When Li2CdSiSe4 [No. 121] is calculated with TASK, the computed band gap E_g is 3.16 eV.
When Hf2Cu2AlSiAs2 [No. 115] is calculated with GGA-PBEsol (remark: without LO-TO splitting), the highest optical phonon frequency at Γ is 348 cm-1.
We ran evGW0@PBEsol on Pb5S2SeTe2 [I4mm] (at 2 GPa) and found that its computed minimum direct energy gap is 0.580 eV.
When Ti2ZrSeTe5 [P3m1] is calculated with r2SCAN+D3(BJ) (remark: doubtful), the length of lattice vector c is 19.68 Å.
When CuIn3As2Se2 [No. 115] is calculated with r²SCAN, the Hill-averaged shear modulus G_H is 25.22 GPa, the Young's modulus E in the Hill approximation is 66.02 GPa, the C11 is 99.70 GPa, the C12 is 27.93 GPa, the C13 is 46.83 GPa and the C33 is 75.99 GPa.
We ran PET-OMat-S (machine-learned potential) on intermetallic Ru5CuAl6 [No. 65] and found that its Hill-averaged shear modulus G_H is 97.28 GPa, its Young's modulus E in the Hill approximation is 247.2 GPa, its Voigt-Reuss-Hill Poisson ratio ν_VRH is 0.271, its longitudinal sound speed in the polycrystalline material is 6.428 km/s, its transverse wave speed c_T in a polycrystalline solid is 3.605 km/s and its θ_D from elastic constants is 501.5 K.
We ran HSE on intermetallic Li7Ni2 [No. 162] and found that its computed band gap E_g is 0.00 eV.
We ran GGA-PBEsol on Cs3SO4H [No. 215] (fixed Cs3SO4F cell) and found that its hole effective mass m_h* harmonically averaged over directions is 0.487 m_e, its Hill-averaged shear modulus G_H is 12.03 GPa, its Young's modulus E in the Hill approximation is 30.91 GPa, its C11 is 41.52 GPa and its C12 is 15.17 GPa.